{"compound": "Na₂Mg(H₂P₂O₇)₂·4H₂O", "space_group": "P2₁/m, #11", "method": "r2SCAN+rVV10", "mean electron mass [m_e]": 0.53}